Crystal; Case; Method; Remark; Result
amorphous InGaZnO4 of low density (5.53 g/cm³); "O atom (bonded to 2 In and 1 Zn; 2.47 Å from the defect) at an O vacancy holding one H (charge -1; as H on metal; the missing O was bonded to 3 In and 1 Zn; nearest metals In at 1.7 Å, Zn at 2.0 Å, In at 2.5 Å, In at 2.7 Å and In at 2.8 Å)"; HSE06 on r2SCAN geometries; "such values missed their lab check; a learned potential made the glass; it may ionize in a larger cell; metals trap two of the electrons, and in HSE06 such forms are almost never as stable as charge +1"; electric quadrupole coupling constant C_Q of the O-17 nucleus 4.29 MHz
amorphous InZnO_x (In/Zn = 5/1); "O atom (bonded to 3 In; 3.96 Å from the defect) at an O vacancy (charge +2; the missing O was bonded to 2 In and 1 Zn; nearest metals In at 1.9 Å, Zn at 2.0 Å, In at 2.2 Å, In at 3.0 Å and In at 3.2 Å)"; r2SCAN; "such values missed their lab check; a learned potential made the glass; the structure isn't a minimum in HSE06"; "electric quadrupole coupling constant C_Q of the O-17 nucleus 3.58 MHz; EFG asymmetry parameter η 0.28"
amorphous In-Ga-Zn oxide (In:Ga:Zn = 3:2:1); O atom (bonded to 3 In at 2.09 to 2.13 Å), defect-free, quenched sample 1; HSE06 on r2SCAN geometries; "such values missed their lab check; a learned potential made the glass"; electric quadrupole coupling constant C_Q of the O-17 nucleus 4.95 MHz
amorphous InZnO_x (In/Zn = 1/5); "O atom (bonded to 1 In and 3 Zn; 3.07 Å from the defect) at interstitial H (charge -1; as H on metal; nearest metals Zn at 1.6 Å, Zn at 1.7 Å, Zn at 2.7 Å, Zn at 2.7 Å and Zn at 2.8 Å)"; LAK on r2SCAN geometries; "such values missed their lab check; a learned potential made the glass; usually not the lowest form at this charge"; electric quadrupole coupling constant C_Q of the O-17 nucleus 1.81 MHz
amorphous In-Ga-Zn-O (In:Ga:Zn = 4:2:3); O atom (bonded to 3 In and 1 Ga at 1.92 to 2.27 Å), defect-free, quenched sample 3; HSE06 on r2SCAN geometries; "such values missed their lab check; a learned potential made the glass"; electric quadrupole coupling constant C_Q of the O-17 nucleus -2.06 MHz
amorphous In-Ga-Zn-O (In:Ga:Zn = 1:1:2); "O atom (bonded to 1 Ga and 3 Zn; 3.96 Å from the defect) at interstitial H (charge +1; as a hydroxyl; nearest metals Ga at 2.3 Å, Zn at 2.4 Å, Zn at 2.5 Å, Zn at 2.6 Å and In at 3.1 Å)"; LAK on r2SCAN geometries; "such values missed their lab check; a learned potential made the glass"; electric quadrupole coupling constant C_Q of the O-17 nucleus 1.11 MHz
amorphous In-Ga-Zn-O (In:Ga:Zn = 10:1:1); O atom (bonded to 2 In and 1 Ga at 1.87 to 2.22 Å), defect-free, quenched sample 1; LAK on r2SCAN geometries; "such values missed their lab check; a learned potential made the glass"; electric quadrupole coupling constant C_Q of the O-17 nucleus 6.18 MHz
amorphous InGaO_x (In/Ga = 3/1); "O atom (bonded to 2 In and 1 Ga; 2.76 Å from the defect) at an O vacancy holding one H (charge +1; as H on metal; the missing O was bonded to 2 In and 2 Ga; nearest metals Ga at 2.0 Å, In at 2.1 Å, Ga at 2.3 Å, In at 2.7 Å and Ga at 3.3 Å)"; HSE06 on r2SCAN geometries; "such values missed their lab check; a learned potential made the glass"; electric quadrupole coupling constant C_Q of the O-17 nucleus 5.14 MHz